DFT results

Calculations on the gas-phase ion-pair formation e⁻ + AlCl3(NH3) → AlCl3⁻ + NH3⁺ + e⁻ with ωB97M-V//ωB97X-D3(BJ) (remark: not checked against measurements) yield a thermochemical threshold energy at 0 K of 10.45 eV.
With r²SCAN+rVV10//rev-vdW-DF2, we obtain for the reaction Ni(CH2CHCH2)(Cp)* + H* → Ni(Cp)* + CH3CHCH2* on Si-terminated NiSi2(111) (remark: this method puts whole depositions too far uphill) a reaction energy (each species adsorbed separately) of -1.35 eV.
With optB88-vdW//rev-vdW-DF2, we obtain for splitting of RuO(OH)* into co-products RuO* and OH* on the (0001) face of ruthenium (remark: this method puts whole depositions too far uphill) a reaction energy (each species adsorbed separately) of 0.30 eV.
With PBEsol ΔSCF on r²SCAN geometries, we obtain for a germanium interstitial (Ge_i) in zinc-blende SiGe (an ordered alloy, charge +2, atom: Ge with 4 Si at 2.52 to 2.53 Å and 6 Ge at 2.86 Å, part of the defect) (remark: such values missed their lab check; one k-point can split like atoms by about 0.3 eV) a core-level Ge 2p binding-energy shift (relative to the perfect crystal) of 1.35 eV.
With DFT (r2SCAN), we obtain for an O atom (bonded to 2 In and 1 Ga; 3.13 Å from the defect) at interstitial H (charge -1; as H on metal; nearest metals Zn at 1.6 Å, Ga at 1.9 Å, Zn at 2.7 Å, Zn at 3.0 Å and Zn at 3.6 Å) in InGaZnO4 with an amorphous structure (remark: not checked against measurements; a learned potential made the glass; usually not the lowest form at this charge; without the cell's charged background, about 0.2 eV higher per unit of positive charge; with the core hole its sign may differ) an initial-state O 1s binding-energy shift (relative to its element's mean in the defect-free film) of -0.39 eV and an initial-state O 1s binding-energy shift (relative to the same atom without the defect) of -0.03 eV.
With HISS, we obtain for a tantalum interstitial (Ta_i) in monoclinic hafnium oxide (P2_1/c, No. 14) (net spin 0 μB at charge +5 and 1 μB at charge +4) (remark: the same atoms are lower as another defect; an unsure charge correction) a mass-weighted displacement ΔQ between the charge states (+5/+4) of 2.16 amu^½ Å and a largest displacement of an atom between the charge states (+5/+4) of 0.10 Å.
With RPBE-D3//r²SCAN+rVV10, we obtain for HfCp2Cl2 adsorbed on amorphous Al2O3 with 7.2 OH per nm² (coverage 0.90 per nm², intact) (remark: not checked against measurements; one small patch, and a learned potential made the glass; the surface is metastable, as it has a lower form) an adsorption energy (negative if bound) of -1.23 eV.
Calculations on gaseous Ir(hfac)(cod)⁻ (anion of: (1,5-cyclooctadiene)(hexafluoroacetylacetonato)iridium) with ωB97M-V//ωB97X-D3(BJ) yield a ground-state spin multiplicity of 2.
Calculations on substitutional arsenic on the zinc site (AsZn) in wurtzite zinc oxide (P6_3mc, No. 186) (charge +1, no free-carrier scattering, 1e20 defects/cm³) with r²SCAN + T-matrix and Boltzmann transport (remark: this method missed its lab check on dopants that give free carriers; the defect's scattering is probably a little low; the longest shear waves are probably too slow) yield a mean phonon-defect scattering rate from the force-constant change alone (0.5 THz) of 0.25 ns⁻¹ and a mean phonon-defect scattering rate from the force-constant change alone (1 THz) of 3.6 ns⁻¹.
With harmonic transition-state theory on rev-vdW-DF2, we obtain for the step NH3* + Br* → NH2* + HBr* on the Al-terminated γ-TiAl(110) surface (remark: this method missed its lab check on barriers) a log10 of the backward rate constant in s⁻¹ (300 °C, per site at unit coverages) of 8.4.
With LDA on r²SCAN+rVV10 geometries, we obtain for a freestanding (110)-oriented ZrO2 thin film 8 cation layers thick, cut from the ferroelectric orthorhombic Pca2_1 phase (polar axis c, with 1 × (O added as a peroxide) on each face per 37 Å² cell) (remark: not checked against measurements) a surface energy (mean of both faces, relative to the crystal and free O2 at 0 K) of 1.5 J/m², an energy relative to the bulk monoclinic (P21/c) phase and free O2 at 0 K of 482.9 meV per cation, an energy of the crystal that it was cut from relative to the bulk monoclinic (P21/c) phase of 40.1 meV per cation, an energy change from the bare film (per O added as a peroxide, taking up O2, negative if favorable) of -0.453 eV and a magnitude of the difference between its faces' vacuum levels of 0.01 eV.
With LC-ωPBE-D3(BJ)/SMD//B3LYP-D4, we obtain for hydrolysis of the Ge–O bond in the GeO2 cluster model Ge(OH)3-OGe(OH)3 by H2O in aqueous solution (3 further explicit waters, in pure water, associative path) (remark: this method missed its lab check; in ωB97M-V/SMD it lies below a neighboring minimum, so is no barrier from that side) a Gibbs energy of the first transition state relative to the separated reactants (Ge-O forms, 25 °C) of 33.5 kJ/mol, a Gibbs energy of the second transition state relative to the separated reactants (H transfer, 25 °C) of 44.0 kJ/mol and a Gibbs energy of the third transition state relative to the separated reactants (H transfer, 25 °C) of 44.2 kJ/mol.
With RPBE//rev-vdW-DF2, we obtain for CH3C(ads) → CH3(ads) + C(ads) on Cu(111) an activation barrier from the adsorbed reactant of 2.53 eV.
With PBEsol (partly with r²SCAN force constants) + T-matrix and Boltzmann transport, we obtain for a lithium interstitial (Li_i) in 2H-aluminum nitride (charge +1, no free-carrier scattering, averaged over directions) (remark: the same calculation in r2SCAN missed its lab check on dopants that give free carriers; the defect's scattering is probably a little low) a lattice thermal conductivity at 300 K (1e17 defects/cm³) of 312 W/(m K), a lattice thermal conductivity at 300 K (1e18 defects/cm³) of 311 W/(m K), a lattice thermal conductivity at 300 K (1e19 defects/cm³) of 295 W/(m K), a lattice thermal conductivity at 300 K (1e20 defects/cm³) of 217 W/(m K) and a lattice thermal conductivity at 300 K (1e21 defects/cm³) of 105 W/(m K).
Calculations on the reaction Al-O + H2O → Al-OH + H-O of one molecule with one Al-O bond in amorphous-phase Zr2Al2O7 (at one 1.81 Å bond picked as typical, with the attacked Al bonded to 5 O, and the leaving O to 1 Al and 2 Zr at angles of 112° and 133° to the bond) with PBE0-D3(BJ) on r²SCAN+rVV10 geometries (remark: barely checked against measurements; a learned potential made the glass; other bonds change too; probably about 0.2 eV too low, to judge by coupled cluster on molecules; the search is unsure in glasses with a metal; includes the molecule's move from another atom, where it may react more easily; the attacked bond doesn't fully break; a higher saddle may lie on the way) yield an activation barrier (from the molecule's lowest state beside the bond) of 0.48 eV.
Calculations on an O atom (bonded to 1 In and 4 Zn at 1.98 to 2.29 Å) in In-Zn-O in the amorphous phase (In:Zn at. ratio 1:3) (defect-free, quenched sample 2) with LAK on r²SCAN geometries (remark: such values missed their lab check; a learned potential made the glass) yield a quadrupole coupling C_Q of ¹⁷O of -1.58 MHz.
Calculations on an O atom (in C5H10O2; bonded to C, and to Si of the surface) of reacted tBuCOOH (turned into C6H13O2 (with CH3 from the slab, on Si)) on am-SiO2 with a surface concentration of 4.1 Si-CH3 moieties per nm² (coverage 0.69 per nm²) with r²SCAN ΔSCF on r²SCAN+rVV10 geometries (remark: its lab check passed, but had no case like this; one small patch, and a learned potential made the glass; other products may be lower) yield a core-level O 1s binding energy (from the vacuum level of the adsorbate-free surface, calibrated to one measured line) of 536.79 eV, a core-level O 1s binding-energy shift (relative to the substrate's own line) of -0.55 eV, an initial-state part of the O 1s shift (relative to the substrate's own line) of -0.37 eV and a final-state (screening) part of the O 1s shift (relative to the substrate's own line) of -0.18 eV.
With DFT (r2SCAN), we obtain for Si (silicon) (Fd-3m, No. 227) (in tension along [211], other stresses relaxed) a volume change (at 1% tensile strain) of 0.6 %, a volume change (at 2.5% tensile strain) of 1.5 %, a volume change (at 5% tensile strain) of 3.0 %, a volume change (at 7.5% tensile strain) of 4.7 %, a volume change (at 10% tensile strain) of 6.3 % and a volume change (at 12.5% tensile strain) of 8.1 %.
With r²SCAN on r²SCAN+rVV10 geometries, we obtain for La in place of Hf paired with a vacancy of O at the 180° domain wall on (100) in polar orthorhombic (Pca21) Hf0.5Zr0.5O2 (with the tetragonal pattern reversed and the polar layers in register, cations ordered in planes that alternate along c, charge +1, defect at (0, 0, 0) and (0.25, -0.25, -0.25) of the non-polar parent's cell, 3-fold O site, one defect per 51 Å² of wall) (remark: not checked against measurements; the defect partly reverses its neighbours; the defect changes its form as the wall passes; a layer can be half reversed, so the wall's places are only nominal; the wall doesn't stay at some places; the wall slides freely from some places; uncorrected for its images' field, which can attract the wall) a binding energy to the wall (positive if they attract) of 0.872 eV.
With DFT-PBEsol, we obtain for perovskite SrTiO3 with 3 Sr replaced by Ba in a supercell of 4 formula units (lowest arrangement found, (111) film clamped to the lattice of SrRuO3, space group Pm, pseudocubic axes a ≤ b ≤ c, single domain at 0 K and fixed strain) (remark: the same calculation in r2SCAN+rVV10 missed its lab check; functionals disagree over twofold along one direction; for one orientation of the dopants; the cell is polar, so this may be a frozen ferroelectric's response; omits the quantum motion that keeps real SrTiO3 non-polar) a mean static permittivity of 96.2, a static permittivity normal to the film of 72.0, a static permittivity along a of 101, a static permittivity along b of 93.9 and a static permittivity along c of 93.9.
Calculations on gaseous Ru(EtCp) (name: (ethylcyclopentadienyl)ruthenium) with B2GP-PLYP-D3(BJ)//ωB97X-D3(BJ) yield an electronic energy of the quartet relative to the doublet of 0.52 eV.
Calculations on an O atom (bonded to 2 In and 2 Zn; 2.87 Å from the defect) at an O vacancy holding one H (charge +1; as H on metal; the missing O was bonded to 3 In and 1 Zn; nearest metals Zn at 2.0 Å, In at 2.2 Å, In at 2.2 Å, In at 2.7 Å and Zn at 3.3 Å) in amorphous In-Zn oxide (In:Zn = 1:1) with HSE06 on r²SCAN geometries (remark: such values missed their lab check; a learned potential made the glass; the sign means little, as η is near 1) yield a quadrupole coupling C_Q of ¹⁷O of 1.16 MHz.
With DFT-PBEsol, we obtain for Hf0.5Zr0.5O2:Al (12.5 cat%) in the monoclinic P21/c phase with compensating V_O on 3.12% of sites (stress-free, one quasi-random Hf14Zr14Al4O62 cell) a mean static permittivity (at fixed strain) of 19.0, a lowest principal static permittivity (at fixed strain) of 16.3, a middle principal static permittivity (at fixed strain) of 20.0 and a highest principal static permittivity (at fixed strain) of 20.7.
With DD-PBE0 on HSE06 geometries, we obtain for substitutional iron on the hafnium site (FeHf) in HfZrO4 (HZO) (Pc, No. 7) (polar orthorhombic phase, Hf and Zr in alternate (001) planes, charge 0, spin 3, about C1 symmetry, nucleus: Fe with 6 O at 2.03 to 2.09 Å, part of the defect and with the most spin) (remark: a lower, rearranged state exists) a net spin on the atom (in its Voronoi cell) of 4.263 electrons.